With PBE0-D3(BJ)//ωB97X-D3(BJ), we obtain for electron-impact cracking of PH2(CF3) gas to PH2⁺ + CF3 + 2e⁻ (remark: not checked against measurements) a thermochemical threshold energy at 0 K of 12.92 eV.

Calculations on the gas-phase dissociative ionization e⁻ + SnMe(NH2) → SnMe⁺ + NH2 + 2 e⁻ with ωB97M-V//ωB97X-D3(BJ) (remark: not checked against measurements) yield a thermochemical threshold energy at 0 K of 9.96 eV.

Calculations on the gas-phase dissociative electron attachment e⁻ + SiH2(OEt) → SiH2 + OEt⁻ with r2SCAN-D4//ωB97X-D3(BJ) (remark: not checked against measurements) yield a thermochemical threshold energy at 0 K of 2.33 eV.

Calculations on the ionizing electron–SiCl2(NCO) collision producing SiCl2 + NCO⁺ + 2e in the gas phase with ωB97M-V//ωB97X-D3(BJ) (remark: not checked against measurements) yield a thermochemical threshold energy at 0 K of 14.65 eV.

With CCSD(T)//ωB97X-D3(BJ), we obtain for the gas-phase dissociative electron attachment e⁻ + Mo(NtBu)H → Mo(NtBu)⁻ + H (remark: not checked against measurements; some of this molecule's thresholds have a large triples correction) a thermochemical threshold energy at 0 K of 2.13 eV.

With ωB97M-V//ωB97X-D3(BJ), we obtain for electron-impact cracking of BH2(PH3) gas to BH2⁺ + PH3 + 2e⁻ (remark: not checked against measurements) a thermochemical threshold energy at 0 K of 9.65 eV.

Calculations on gas-phase dissociative attachment (e + ZnH(NiPr2) → NiPr2⁻ + ZnH) with B2GP-PLYP-D3(BJ)//ωB97X-D3(BJ) (remark: not checked against measurements) yield a thermochemical threshold energy at 0 K of 2.42 eV.

With r2SCAN-D4//ωB97X-D3(BJ), we obtain for the NH3⁺ + Al + 2e⁻ fragmentation channel of gas-phase Al(NH3) under electron ionization (remark: not checked against measurements; a structure keeps a stray imaginary mode) a thermochemical threshold energy at 0 K of 10.49 eV.

Calculations on dissociative electron ionisation of an isolated SiOCl2 molecule into SiOCl⁺, atomic chlorine and 2 outgoing electrons with PBE0-D3(BJ)//ωB97X-D3(BJ) (remark: not checked against measurements) yield a thermochemical threshold energy at 0 K of 13.68 eV.

With r2SCAN-D4//ωB97X-D3(BJ), we obtain for the gas-phase dissociative electron attachment e⁻ + AlMe2(Me-amd) → AlMe(Me-amd) + CH3⁻ (Me-amd: N,N'-dimethylacetamidinato) (remark: not checked against measurements) a thermochemical threshold energy at 0 K of 3.48 eV.

With r2SCAN-D4//ωB97X-D3(BJ), we obtain for electron-impact cracking of CoF2(OH) gas to CoF2⁺ + OH + 2e⁻ (remark: not checked against measurements) a thermochemical threshold energy at 0 K of 13.24 eV.

Calculations on dissociative electron ionisation of an isolated WF2(OH) molecule giving neutral WF(OH), F⁺ and 2 outgoing electrons with PBE0-D3(BJ)//ωB97X-D3(BJ) (remark: not checked against measurements; a ground state's spin is unsure) yield a thermochemical threshold energy at 0 K of 22.91 eV.